First-principles data

DFT-LDA run on Ru2GeSi (P21), (001) surface, 14.3 Å film (remark: doubtful: it includes the strain energy of another functional's geometry) finished: surface energy = 2.67 J/m²